{"compound": "WMoN2", "space_group": "P3m1", "system": "neutral N vacancy (site 3 of 4), 32-atom cell", "method": "DFT-LDA", "near-Fermi-level density of states (DOS, window half-width ≈ 0.4 eV) [states/eV per atom]": 0.414}
{"compound": "monoclinic ZrVAs2Cl2", "space_group": "Pm", "method": "DFT-LDA", "near-Fermi-level density of states (DOS, window half-width ≈ 0.2 eV) [states/eV per atom]": 0.655, "spin polarization P close to the Fermi level [%]": 33.51, "largest on-site spin moment [Bohr magnetons]": 0.620}
{"compound": "In3Ga3S2Se4", "space_group": "Cm", "system": "sheet, 2 layers", "method": "PBE+D3", "remark": "doubtful", "conduction band minimum below the vacuum level [eV]": 4.2}
{"compound": "rhombohedral WTiC2 (tungsten titanium carbide)", "space_group": "R-3m", "system": "(11-20) surface plane, t_film = 4.6 Å", "method": "DFT (r2SCAN)", "theoretical VBM–CBM gap [eV]": 0.0}